DFT results

NbAu2 intermetallic (#191), (11-20) biaxial strain, ε = -3% by r2SCAN meta-GGA → out-of-plane strain normal to (11-20) 2.398 %
NiAgPd2In2 intermetallic (#156), (11-20) biaxial strain, ε = -2% by r2SCAN meta-GGA → out-of-plane strain normal to (11-20) 1.881 %
zinc telluride (ZnTe) (#181), (11-20) biaxial strain, ε = -1.2% by HSE06 hybrid DFT → out-of-plane strain normal to (11-20) 0.926 %
W2Ir3Co3 intermetallic (#187), (11-20) biaxial strain, ε = -0.75% by DFT (PBEsol) → out-of-plane strain normal to (11-20) 0.555 %
ordered Mg0.125Hg0.875S0.5Se0.5 (#156), (11-20) biaxial strain, ε = -1.2% by r2SCAN meta-GGA → out-of-plane strain normal to (11-20) 1.456 %
Sc2Pd4ZnIn intermetallic (#166), (11-20) biaxial strain, ε = +0.75% by r2SCAN meta-GGA → out-of-plane strain normal to (11-20) -0.737 %
MgHCl (P63/mmc), +1.5% biaxial strain in the (11-20) plane by r2SCAN meta-GGA → out-of-plane strain normal to (11-20) -1.720 %
WNi3 (P63/mmc), +1.2% biaxial strain in the (11-20) plane by r2SCAN meta-GGA → out-of-plane strain normal to (11-20) -0.961 %
α-molybdenum diboride, (11-20) biaxial strain, ε = +3% by r2SCAN meta-GGA → out-of-plane strain normal to (11-20) -1.544 %
ordered Ga1.5Al1.5P2N (#156), (11-20) biaxial strain, ε = -1.2% by HSE06 hybrid DFT → out-of-plane strain normal to (11-20) 0.828 %
ordered Cd0.75Hg0.25S0.5Se0.5 (#160), (11-20) biaxial strain, ε = +1.6% by HSE06 hybrid DFT → out-of-plane strain normal to (11-20) -1.471 %